Calculated properties

Crystal; System; Functional; Remark; Shortest bond length Si-O [Å]; Longest bond length Si-O [Å]; Bond length Si-C [Å]; Bond length Si-O (to the adsorbate) [Å]
amorphous SiO₂ bearing 4.1 silicon-bound CH₃ groups per square nanometer; "surface Si atom (bonded to 2 O and C, and to O of the adsorbate; 1.8 Å below the adsorbate-free surface's top heavy atom) beside reacted MeCHO (turned into C3H7O (with CH3 from the slab, on Si)), surface concentration Γ = 0.69 nm⁻²"; r2SCAN+rVV10; "one small patch, and a learned potential made the glass; other products may be lower"; 1.63; 1.64; 1.84; 1.62